{"formula": "polar orthorhombic (Pca21) ZrO2 with La on 6.25% of the cation sites, Ge on 3.12% of the cation sites and compensating vacancies on 1.56% of the O sites", "case": "stress-free, one quasi-random Zr29La2GeO63 cell", "xc": "r²SCAN+rVV10", "mean Bader charge of La [e]": 2.15, "mean Bader charge of Zr [e]": 2.69, "mean Bader charge of Ge [e]": 2.47, "mean Bader charge of O [e]": -1.34}
{"formula": "Zr (zirconium)", "sg": "P63/mmc", "case": "migration of the nitrogen interstitial, fast-diffusion direction, little anisotropy, 1 bar N2 atmosphere, dilute-limit model excluding compound formation", "xc": "r²SCAN + harmonic transition-state theory", "remark": "this method missed its lab check on diffusivities; beyond the dilute limit, so only a formal value", "log10 of the permeability in atoms/(m s) (100 °C)": 41.2, "log10 of the permeability in atoms/(m s) (400 °C)": 31.0, "log10 of the permeability in atoms/(m s) (800 °C)": 26.3}